First-principles data

amorphous InGaZnO4 of low density (5.24 g/cm³), O atom (bonded to 1 In, 1 Ga and 1 Zn at 1.85 to 2.14 Å), defect-free, quenched sample 1 by HSE06 on r²SCAN geometries (remark: such values missed their lab check; a learned potential made the glass) => C_Q(¹⁷O) 3.94 MHz